Calculated properties

the aqueous equilibrium [MoO2(O2)(H2O)2] + H2O2 ⇌ [MoO(O2)2(H2O)2] + H2O, ligand, in any protonation state: peroxide
functional: r2SCAN-D4/SMD//B3LYP-D4 with no outer waters
remark: not checked against measurements, and ωB97M-V/SMD's mean absolute error on binding constants is 8.1 log units
log10 of the equilibrium constant at 25 °C: 7.6

elementary step CH3CH(CH2)NC* + O* → CH3C(CH2)NC* + OH* on Ni(111)
functional: r2SCAN+rVV10//rev-vdW-DF2
remark: the same calculation in rev-vdW-DF2 missed its lab check
activation barrier from the separately adsorbed reactants: 0.89 eV

the gas-phase reaction SnCl3(OCH2CF3) → SnCl3 + OCH2CF3
functional: ωB97M(2)//PBE0-D3(BJ)
remark: not checked against measurements
bond dissociation enthalpy at 298 K: 319.0 kJ/mol

Si, hydrogen interstitial defect (H_i), in the lowest-energy configuration along its migration path
functional: r²SCAN
remark: this method missed its lab check
lowest principal value of the elastic dipole (positive if it expands the crystal) (charge +1, Fermi level at the valence band top): 4.1 eV
middle principal value of the elastic dipole (positive if it expands the crystal) (charge +1, Fermi level at the valence band top): 4.1 eV
highest principal value of the elastic dipole (positive if it expands the crystal) (charge +1, Fermi level at the valence band top): 8.6 eV